DFT results

Q: What does HSE06-D3(BJ) give for the band of the O-H stretch of weakly hydrogen-bonded OH bonded to Si (the highest in wavenumber of 3 such; one mode per cell) at the reacting site after the step O-H* + HfI4 → O-HfI3* + HI on (101) surface of α-cristobalite SiO<sub>2</sub> with 4.9 Q³ silanols/nm² (1.6 nm² cell) (remark: not checked against measurements; the product may have lower forms)?
A: The infrared intensity per cell for polarization perpendicular to the surface is 4.4 km/mol.